First-principles data

When titanium nitride fluoride (I4_1md) is calculated with r2SCAN+rVV10, the calculated density is 3.65 g/cm³, the energy relative to the most stable decomposition products is 186 meV atom⁻¹ and the cohesive energy of the solid is 5.92 eV per atom.